DFT results

Ti<sub>2</sub>Ga<sub>3</sub> on silicon(100) by r²SCAN -> interface energy 0.79 J/m²
largely disordered HfIr on top of amorphous alumina, with 7 interfacial O atoms per nm² by r2SCAN with HSE06 band edges (remark: a learned potential made the glass; doubtful) -> hole barrier 4.441 eV
crystalline Ir<sub>3</sub>Ru on top of amorphous zirconia by r²SCAN (remark: a learned potential made the glass; this method failed its lab check) -> effective work function 4.885 eV
Imm2 Cu2SnTe3(121) on C2/c Ta2O5(100) by r2SCAN+rVV10 with HSE06 band edges (remark: this method failed a lab check: a barrier's change between two metals on one substrate) -> electron barrier 0.29 eV, hole barrier 4.40 eV
fergusonite neodymium niobate (22-1)/trigonal zirconium diselenide (0001) stack by r2SCAN+rVV10 -> work of separation 0.65 J/m², shortest distance across 2.06 Å, interface dipole -0.37 eV
hafnium on top of amorphous alumina by r²SCAN (remark: a learned potential made the glass; this method failed a lab check: effective work function on HfO₂) -> effective work function 3.542 eV
zinc-blende zinc telluride (100)/h-YInO<sub>3</sub>(10-10) stack by r2SCAN+rVV10 -> work of separation 1.09 J/m², shortest distance across 1.92 Å, interface dipole 1.34 eV
Sn_Al, Sn_Ga or Sn_In at the In<sub>0.5</sub>Al<sub>0.5</sub>As/In<sub>0.5</sub>Ga<sub>0.5</sub>As(001) interface, 1.44 × 10¹⁴ atoms per square centimeter by HSE -> segregation energy (from the interior of In0.5Ga0.5As) 0.04 eV, segregation energy (from the interior of In0.5Al0.5As) -0.07 eV, partition energy (inside In0.5Al0.5As less inside In0.5Ga0.5As) 0.12 eV
rhombohedral molybdenum diboride (10-14)/rhombohedral KPrTe<sub>2</sub>(0001) stack by r2SCAN+rVV10 -> shortest distance across 3.10 Å, interface dipole 2.37 eV
orthorhombic Ta<sub>3</sub>I<sub>7</sub>(001)/rhombohedral barium hexafluorotitanate (10-10) interface by r2SCAN+rVV10 with HSE06 band edges -> valence offset (film less substrate) 4.86 eV, conduction offset (film less substrate) -0.53 eV
α-silicon nitride-structured silicon nitride (10−10)/rhodium(111) interface by r2SCAN+rVV10 -> spacing 1.90 Å
TiN(111)/GaN(10-10) contact with C_N at the interface, 3.03 × 10¹⁴ atoms per square centimeter by HSE (remark: a lone dopant may differ; an idealized interface; the same calculation in r2SCAN failed its lab check on Si and Ge) -> electron barrier 1.15 eV, hole barrier 2.05 eV